2H-WS₂:Tc (P63/mmc, [Tc] = 7.7×10²⁰ cm⁻³, 4.17% of W sites), 3D bulk layered phase, charge-neutral ordered dopants, undoped r2SCAN+rVV10 cell, mm2 dopant site, no spin-orbit / TASK on r2SCAN+rVV10 geometries (remark: not checked against measurements; another form is close in energy, and other methods may prefer it) / total spin moment per impurity 0.99 μ_B / site-projected magnetic moment of Tc 0.52 μ_B / magnetic moment on the neighbours of Tc 0.08 μ_B
reaction Ru(cyclo[CH2CHCHCHCHCH])* → Ru* + cyclo[CH2CHCHCHCHCH]* on Ru(0001) precovered with 3.9 CO per nm², supercell area of 1.02 nm² / r2SCAN+rVV10//rev-vdW-DF2 (remark: the same calculation in rev-vdW-DF2 missed its lab check on clean surfaces' barriers; DFT didn't follow the whole path) / E_TS − E_IS, with the adsorbed reactant as initial state 0.85 eV / E_a of the reverse step, with the products adsorbed apart as the reference 1.32 eV
SiO₂ on 4H-SiC(0001) and (000-1), Si atom (bonded to 3 C at 1.90 to 1.96 Å and 1 Si at 2.49 Å; 1.9 Å from the defect's centre; 6.4 Å into the 4H-SiC from the interface at the C face (000-1) of 4H-SiC) at a C vacancy (charge -2; 6.4 Å into the 4H-SiC from the interface at the Si face (0001) of 4H-SiC) in a stack / PBEsol ΔSCF on HSE06 geometries (remark: atoms' shifts narrowly missed their lab check; one small model of the interface; the frozen core made Si's shifts 12% too large in test molecules) / ΔBE (Si 2p, same atom, with defect minus without) -1.60 eV / Si 2p initial-state shift referenced to the same atom without the defect -1.24 eV / Si 2p ΔBE, final-state part (with defect minus without, same atom) -0.36 eV
uncovered (110) face of molybdenum, surface Mo atom (bonded to 10 Mo, and to O and Ti of the adsorbate; 0.1 Å above the adsorbate-free surface's top heavy atom; one of 2 alike) beside intact adsorbed Ti(OMe)4, θ = 0.89 nm⁻² / r2SCAN+rVV10 / d_min(Mo–Mo) 2.67 Å / d_max(Mo–Mo) 3.34 Å / Mo–O bond length to the adsorbate 2.16 Å / Mo–Ti bond length to the adsorbate 2.64 Å
α-cristobalite SiO₂(101) surface with 4.9 single silanols/nm², etch step (*O)SiF(CH3)2 + HF(g) + NH3(g) → *OH + NH3(g) + SiF2(CH3)2(g) (HF breaking the last Si-O back bond, with NH3 as the proton's relay), cell area 1.63 nm² / r2SCAN+rVV10 / Δμ per cell along the outward normal (final minus initial surface, any gaseous product removed) -0.34 e Å
near-interfacial O_i defect in an a-HfO₂/a-InGa₃Zn₂O₈ stack, a-InGa₃Zn₂O₈, 0.3 Å from interface 1, bonding 1 O + 2 Zn (charge +1) / 2 Hf + 2 Zn (charge -2) / HSE06 (remark: one site in one model) / net spin moment, q = -2 0.00 μ_B / shortest bond length of the O atom, to Zn, charge state -2 1.929 Å / net atomic charge on the O atom from IAO population analysis, charge state -2 -1.07 e
4H-SiC (P6₃mc), carbon-site boron neighboring a vacant silicon site, Si on h and C on k, m = 1 μB at charge +2, m = 0 μB at charge +1, q = +1 in a metastable configuration / HSE06 (remark: it has rearranged away from the named sites; a lower state was found; one charge is never the lowest (negative U); the same atoms are lower as another defect) / configuration-coordinate difference ΔQ between the q = +2 and q = +1 equilibrium geometries 0.87 amu^½ Å / ΔR_max between charge states +2 and +1 0.08 Å
elementary step SiHBr₂* + * → SiHBr* + Br* on Mo₅Si₃(110) with Si termination / harmonic transition-state theory on r2SCAN+rVV10//rev-vdW-DF2 (remark: the same calculation in rev-vdW-DF2 missed its lab check on barriers) / log₁₀ of the forward rate constant k_f (s⁻¹) at 200 °C 3.7 / log₁₀ of the forward rate constant k_f (s⁻¹) at 300 °C 5.3 / log₁₀ of the forward rate constant k_f (s⁻¹) at 400 °C 6.4 / base-10 logarithm of the per-site reverse rate constant in s⁻¹ at 300 °C and unit coverages 1.9